Computed values

compound  space group  method  result
Pd$_4$InSn$_{12}$  Im$\bar{3}$  r²SCAN  electrons per atom (filled shells, Pd 4d) 9.3; band centre from the Fermi level (filled shells, Pd 4d) -3.61 eV; electrons per atom (filled shells, In 5s) 1.7; band centre from the Fermi level (filled shells, In 5s) -3.80 eV; electrons per atom (filled shells, In 5p) 1.3; band centre from the Fermi level (filled shells, In 5p) -3.93 eV
Sc$_3$AgAl$_3$Si$_2$  P$\bar{6}$2m  r²SCAN  electrons per atom (filled shells, Sc 3d) 2.0; band centre from the Fermi level (filled shells, Sc 3d) -2.21 eV; electrons per atom (filled shells, Ag 4d) 9.7; band centre from the Fermi level (filled shells, Ag 4d) -6.69 eV; electrons per atom (filled shells, Al 3p) 2.4; band centre from the Fermi level (filled shells, Al 3p) -3.98 eV
C$_{10}$H$_{10}$CuN$_6$O$_6$  P$\bar{1}$  r²SCAN+rVV10  electrons per atom (filled shells, N 2p) 3.0; band centre from the valence band top (filled shells, N 2p) -5.43 eV; electrons per atom (filled shells, H 1s) 0.7; band centre from the valence band top (filled shells, H 1s) -5.55 eV
MgMn$_2$(BO$_3$)$_2$  R3  r²SCAN+U  electrons per atom (filled shells, Mn 3d) 5.2; band centre from the valence band top (filled shells, Mn 3d) -2.41 eV; electrons per atom (filled shells, B 2p) 1.0; band centre from the valence band top (filled shells, B 2p) -5.92 eV; electrons per atom (filled shells, O 2p) 5.1; band centre from the valence band top (filled shells, O 2p) -4.26 eV
C2H3ClCu2N4S  C2/c  r²SCAN+rVV10  electrons per atom (filled shells, H 1s) 0.6; band centre from the valence band top (filled shells, H 1s) -6.38 eV; electrons per atom (filled shells, S 3p) 3.8; band centre from the valence band top (filled shells, S 3p) -4.88 eV; electrons per atom (filled shells, Cl 3p) 5.6; band centre from the valence band top (filled shells, Cl 3p) -4.01 eV
Yb3AuIn3Ge2  P-62m  r²SCAN  electrons per atom (filled shells, Yb 5d) 1.8; band centre from the Fermi level (filled shells, Yb 5d) -3.81 eV; electrons per atom (filled shells, Yb 4f) 13.8; band centre from the Fermi level (filled shells, Yb 4f) -0.35 eV; electrons per atom (filled shells, Au 5d) 9.5; band centre from the Fermi level (filled shells, Au 5d) -5.50 eV
K$_2$S$_3$O$_6$  Pnma  r²SCAN  electrons per atom (filled shells, K 3p) 6.0; band centre from the valence band top (filled shells, K 3p) -11.79 eV; electrons per atom (filled shells, S 3p) 2.4; band centre from the valence band top (filled shells, S 3p) -4.25 eV; electrons per atom (filled shells, O 2p) 4.9; band centre from the valence band top (filled shells, O 2p) -3.53 eV
TlCoPuS$_3$  P2$_1$/m  r²SCAN  electrons per atom (filled shells, Pu 5f) 5.2; band centre from the valence band top (filled shells, Pu 5f) -1.31 eV; electrons per atom (filled shells, S 3p) 4.6; band centre from the valence band top (filled shells, S 3p) -3.35 eV